With r²SCAN, we obtain for Sr2Ta3O8 (C2/m) an average volume per atom of 14 A^3/atom.